{"compound": "the reaction AlCl2I* → AlClI* + Cl* on Al/Cu-terminated θ-CuAl2(101)", "method": "harmonic transition-state theory on rev-vdW-DF2", "remark": "this method missed its lab check on barriers", "log10 of the forward rate constant in s⁻¹ (200 °C)": 11.9, "log10 of the forward rate constant in s⁻¹ (300 °C)": 12.0, "log10 of the forward rate constant in s⁻¹ (400 °C)": 12.1, "log10 of the backward rate constant in s⁻¹ (300 °C, per site at unit coverages)": 11.9, "log10 of the reaction probability per collision from the gas (300 °C)": 0.0}
{"compound": "Ga dangling bond back-bonded to three N atoms near the HfO2/GaN(0001) interface", "system": "0.7 Å into the GaN from interface 1, the Ga face, (0001), of GaN against HfO2, total charge 0, reaction: Ga-H + HF → Ga-F + H2", "method": "hybrid DFT (HSE06)", "remark": "one path at one site in one model; not checked against measurements", "forward barrier [eV]": 0.59, "reverse barrier [eV]": 1.06, "reaction energy (final less initial state) [eV]": -0.47}
{"compound": "corundum (Al2O3)", "system": "complex of a Ga atom occupying an Al lattice site and a Zn atom occupying an Al lattice site, charge +1, spin 1, about C1 symmetry, nucleus: O with 3 Al at 1.87 to 1.96 Å and 1 Zn at 1.92 Å, 2.76 Å from the atom with the most spin", "method": "DD-PBE0 on HSE06 geometries", "remark": "HSE06, which gave the structure, may spread the hole too far", "isotropic ¹⁷O hyperfine coupling a [MHz]": -12.6, "axial ¹⁷O hyperfine coupling b (A∥ = a + 2b) [MHz]": -13.5, "quadrupole coupling eQVzz/h of ¹⁷O [MHz]": -4.43, "net spin on the atom (in its Voronoi cell) [electrons]": 0.158}
{"compound": "abstraction reaction Al(CH3)2Cl + F → Al(CH2)(CH3)Cl + HF in the gas phase", "method": "PBE0-D3(BJ)//ωB97X-D3(BJ)", "reaction enthalpy at 298 K [kJ/mol]": -146.6}
{"compound": "gas-phase protolysis Ti(N(CH3)2)2Cl2 + CH3OH → Ti(N(CH3)2)(CH3O)Cl2 + HN(CH3)2", "method": "r2SCAN-D4//ωB97X-D3(BJ)", "remark": "the same calculation in ωB97M-V missed its lab check on transition metals' reaction enthalpies", "reaction enthalpy at 298 K [kJ/mol]": -57.4}
{"compound": "surface reaction cyclo[CH2CH2CH2CH2CH]* -> cyclo[CH2CH2CH2CHCH]* + H* on the (110) face of tetragonal MoSi2, Mo/Si-terminated", "method": "harmonic transition-state theory on r2SCAN+rVV10//rev-vdW-DF2", "remark": "the same calculation in rev-vdW-DF2 missed its lab check on barriers; only an estimate, as no saddle converged", "log10 of the forward rate constant in s⁻¹ (200 °C)": 7.7, "log10 of the forward rate constant in s⁻¹ (300 °C)": 8.6, "log10 of the forward rate constant in s⁻¹ (400 °C)": 9.2, "log10 of the backward rate constant in s⁻¹ (300 °C, per site at unit coverages)": 7.1}
{"compound": "the reaction SiHCl3* → SiHCl2* + Cl* on Si-terminated CoSi2(111) precovered with 16.1 Si per nm²", "system": "1.12 nm² cell", "method": "RPBE//rev-vdW-DF2", "remark": "it binds differently on the clean surface", "energy of the transition state less that on the clean surface, both relative to the gas [eV]": -0.28}
{"compound": "wurtzite Al0.67Sc0.33N with As on 8.33% of the anion sites", "system": "stress-free, one quasi-random Al32Sc16N44As4 cell", "method": "r2SCAN+rVV10", "remark": "this method missed its lab check", "optical permittivity perpendicular to c": 5.57, "optical permittivity along c": 6.04}
{"compound": "Si diffusion along the Σ5 (001) twist grain boundary in bcc Mo", "method": "DFT (r2SCAN)", "remark": "this method missed its lab check", "migration barrier of the pair of substitutional Si and a vacancy on Mo sites (along [310]) [eV]": 1.38, "migration barrier of the pair of substitutional Si and a vacancy on Mo sites (along [-130]) [eV]": 1.38, "migration barrier of the Si interstitial or interstitialcy (along [310]) [eV]": 1.69, "migration barrier of the Si interstitial or interstitialcy (along [-130]) [eV]": 1.69}
{"compound": "β-Si3N4 (10-10) surface without adsorbates", "system": "Cl atom (in BCl2; bonded to B; one of 2 alike) of reacted BCl3 (split into BCl2 (on N) and Cl (on Si)), coverage = 0.76/nm2", "method": "HSE06 ΔSCF on r2SCAN+rVV10 geometries", "remark": "not checked against measurements; other products may be lower", "core-level Cl 2p3/2 binding-energy shift (relative to Cl bonded to B in gaseous BCl3) [eV]": -1.50}
{"compound": "reaction Si(OH)3-OHf(OH)3 + HF2⁻ (aqueous Si–O cleavage, Hf silicate cluster model)", "system": "3 additional explicit H₂O, etchant at 1 mol L⁻¹, associative reaction path", "method": "ωB97M-V/SMD//B3LYP-D4", "remark": "this method missed its lab check; the metal has fewer neighbors than in many solids, so may react far more easily than its film; the metal may hold too few waters; forms with a further bridge, which can be much lower, were left out", "log10 of the Eyring rate per bond in s⁻¹ (25 °C, 1 mol/L of etchant)": 3.0}
{"compound": "m-HfO2", "system": "Os atom occupying a Hf lattice site, charge +1, spin 3/2, about C1 symmetry, nucleus: Hf with 7 O at 2.04 to 2.21 Å, 3.19 Å from the atom with the most spin", "method": "r2SCAN on HSE06 geometries", "net spin on the atom (in its Voronoi cell) [electrons]": 0.004}
{"compound": "hydroxylated wurtzite ZnO(0001) (5.6 bridging OH/nm²)", "system": "surface Zn atom (bonded to 3 O, and to O of the adsorbate; 1.2 Å below the adsorbate-free surface's top heavy atom) beside the adsorbed product of the step O-Sn(NMe2)3* + H2O → O-Sn(NMe2)2(OH)* + HNMe2 (earlier: Sn(NMe2)4 binds at O-H and loses NMe2 as HNMe2), coverage = 0.92/nm2", "method": "r2SCAN on r2SCAN+rVV10 geometries", "remark": "the slab has an unscreened polarization field; the product may have lower forms", "Bader charge of Zn (ground state) [e]": 1.31, "Bader charge of Zn (with the core hole, counting its charge) [e]": 1.89}
{"compound": "Sn diffusion along the Σ9 (221)[1-10] symmetric tilt grain boundary in fcc Rh", "method": "DFT (r2SCAN)", "remark": "this method missed its lab check", "activation energy including any defect formation (along [1-10]) [eV]": 2.04, "activation energy including any defect formation (along [11-4]) [eV]": 2.34, "activation energy in the easiest direction minus the bulk's [eV]": -1.38, "activation energy in the easiest direction minus the bulk's, plus the segregation energy [eV]": -1.63}
{"compound": "alpha-quartz GeO2", "system": "complex of a Hf atom occupying a Ge lattice site and a N atom occupying an O lattice site, charge +1, spin 1, about C1 symmetry, nucleus: O with 2 Ge at 1.74 Å, 3.04 Å from the atom with the most spin", "method": "r2SCAN on HSE06 geometries", "quadrupole coupling eQVzz/h of ¹⁷O [MHz]": -7.14, "net spin on the atom (in its Voronoi cell) [electrons]": 0.014}
{"compound": "baddeleyite (ZrO2)", "system": "complex of a C atom occupying an O lattice site and a Ga atom occupying a Zr lattice site, charge 0, spin 1/2, on the O site with 3 Zr at a mean 2.09 Å, about C1 symmetry, nucleus: O with 3 Zr at 2.03 to 2.18 Å, 2.98 Å from the atom with the most spin", "method": "r2SCAN on HSE06 geometries", "remark": "this charge is never the stable one; in a test radical the isotropic part was over 25% off the all-electron value", "isotropic ¹⁷O hyperfine coupling a [MHz]": -8.18, "axial ¹⁷O hyperfine coupling b (A∥ = a + 2b) [MHz]": -2.71}